We ran r2SCAN+U on the yttrium cobalt oxide YCoO3 (space group Pnma) and found that its bulk modulus B_0 is 219 GPa.
We ran r2SCAN meta-GGA on RbK2BN2 (space group I4/mmm) and found that its splitting of the top two valence bands is 0.00 eV.
When ScZr2AlC (space group P4/mmm) is calculated with r2SCAN meta-GGA, the reflectance at 450 nm is 59 %, the reflectance at 550 nm is 51 %, the reflectance at 633 nm is 49 % and the reflectance at 650 nm is 48 %.
When the niobium cobalt boride Nb2CoB2 (space group Cmmm) is calculated with r2SCAN meta-GGA, the computed energy gap is 0.00 eV.
When the potassium lanthanum plutonium sulfide K3LaPu2S6 (space group C2/m) is calculated with r2SCAN+rVV10, the m_h* (2° from a) is 4.2 mₑ, the hole effective mass along the b axis is 12 mₑ and the hole effective mass m_h* at 2° from the (001) normal is 46 mₑ.
We ran r2SCAN+rVV10 shifted to the HSE06 gap on the barium cerium selenide Ba2Ce3Se8 (space group C2/m) and found that its index of refraction at 37° to the a-axis for a wavelength of 589 nm is 3.04, its refractive index n for 589 nm light polarised at 17° to the c axis is 3.43 and its n_b(589 nm) is 3.58.
When C5H6N4O (space group P21) is calculated with r2SCAN+rVV10, the elastic stiffness constant C11 is 20.8 GPa, the elastic stiffness constant C12 is 11.7 GPa, the elastic stiffness constant C13 is 14.3 GPa, the elastic stiffness constant C22 is 47.1 GPa, the elastic stiffness constant C23 is 13.3 GPa and the elastic stiffness constant C33 is 39.8 GPa.
When O5PRu (space group C2/c) is calculated with HSE06 hybrid DFT, the computed smallest valence-to-conduction band separation at the same k-point is 1.81 eV.